Computed values

Within BEEF-vdW, Sn4Te5Se3 in P3m1 is found to have a formation energy of -0.14 eV per atom.
ScAuO2 in R-3m was studied in vdW-DF-cx, where its formation energy equals -2.34 eV per atom.
Within BLYP, Ba2ZrTiO6 in Fm-3m, No. 225 is found to have a formation energy of -3.35 eV per atom.
Within DFT-LDA, Ga3SbS3 in Cm, No. 8 is found to have a formation energy of -0.58 eV per atom.
B2 LuZn in Pm-3m was studied in r2SCAN+SOC, where its formation energy equals -0.39 eV per atom.
Hf3Au6Zn2Ga in Immm was studied in r2SCAN+rVV10 (remark: doubtful: it includes the strain energy of another functional's geometry), where its formation energy equals -0.47 eV per atom.
Within optB88-vdW, ZnInGaSnN4 in Pm is found to have a formation energy of -0.14 eV per atom.
WMoNiAl in F-43m was studied in DFT (r2SCAN) (remark: doubtful: a missing or small moment may come from starting with too little spin, or none), where its formation energy equals -0.02 eV per atom.
Within TM, Hf3PtCu2 in P4/mmm, No. 123 (remark: doubtful: the cell isn't fully relaxed) is found to have a formation energy of -0.38 eV per atom.
In2Al3P4As in Imm2, No. 44 was studied in PBEsol+D3(BJ) (remark: doubtful: it includes the strain energy of another functional's geometry), where its formation energy equals -0.34 eV per atom.
Ac2SeSBr2 in P-4m2 was studied in DFT (PBEsol), where its formation energy equals -2.17 eV per atom.
Within rev-vdW-DF2, Hf2TaAl in P4/mmm, No. 123 is found to have a formation energy of -0.16 eV per atom.
Within DFT-LDA, In3GaSb4 in Amm2, No. 38 (remark: doubtful: it includes the strain energy of another functional's geometry) is found to have a formation energy of -0.07 eV per atom.
Within hybrid DFT (HSE06), V2Ag3Zn in P4/mmm, No. 123 (remark: not the ground state; doubtful: it includes the strain energy of another functional's geometry) is found to have a formation energy of 0.37 eV per atom.
Within PET-MAD-S 1.6 (machine-learned potential), Mg4GaSn in P4/mmm is found to have a formation energy of -0.18 eV per atom.
TiZrGe in P4/nmm, No. 129 was studied in DFT (r2SCAN), where its formation energy equals -0.49 eV per atom.
Within DFT-LDA, ZnHgIn2F10 in P-1, No. 2 (remark: doubtful: it includes the strain energy of another functional's geometry) is found to have a formation energy of -2.28 eV per atom.
Within r2SCAN+rVV10, ZrGeS3Te in P3m1, No. 156 is found to have a formation energy of -0.85 eV per atom.
Within DFT (r2SCAN), Ta3Au2 in I4/mmm, No. 139 is found to have a formation energy of -0.17 eV per atom.
Within DFT (PBEsol), CsMg4P2As in P4/mmm is found to have a formation energy of -0.65 eV per atom.
RbPdO6Br in P312 was studied in DFT-LDA, where its formation energy equals -0.63 eV per atom.
VWS4 in Amm2, No. 38 was studied in r2SCAN+rVV10 (remark: doubtful: it includes the strain energy of another functional's geometry), where its formation energy equals -1.03 eV per atom.
Na2SrGeBr6 in R3 was studied in hybrid DFT (HSE06), where its formation energy equals -1.57 eV per atom.
In3AsS3 in Cm, No. 8 was studied in optB86b-vdW (remark: doubtful: it includes the strain energy of another functional's geometry), where its formation energy equals -0.48 eV per atom.
Within DFT (r2SCAN), GaAlBi2 in I-42d, No. 122 is found to have a formation energy of -0.01 eV per atom.
Within DFT-LDA, Cd6Se3STe2 in C2, No. 5 (remark: doubtful: it includes the strain energy of another functional's geometry) is found to have a formation energy of -0.47 eV per atom.
ScV3B8 in P6/mmm, No. 191 was studied in DFT (PBEsol), where its formation energy equals -0.85 eV per atom.
MgSnZn2Te4 in C2/m, No. 12 was studied in PET-MAD-S 1.6 (machine-learned potential), where its formation energy equals -0.43 eV per atom.
Within DFT (r2SCAN), Sr2Ca4Te3Se3 in C2/m is found to have a formation energy of -2.12 eV per atom.
Cd5OSe4 in I-4m2, No. 119 was studied in DFT-LDA (remark: doubtful: it includes the strain energy of another functional's geometry), where its formation energy equals -0.61 eV per atom.
BaY2O4 in Fd-3m was studied in DFT (r2SCAN), where its formation energy equals -3.57 eV per atom.
Within MACE-MPA-0 (machine-learned potential), Mg2Zn2SSe3 in R3m is found to have a formation energy of -0.99 eV per atom.